Calculated properties

Q: What does HSE give for the (010) Pd6AuSb2 surface (C2/m, monoclinic) (6.2 Å thick)?
A: The computed E_gap is 0.00 eV.

Task: estimate the HISS result for LaPd2Ga (P6_3/mmc, hexagonal).
Answer: electronic DOS in a window of about ±0.2 eV centered on the Fermi energy 0.413 states/eV per atom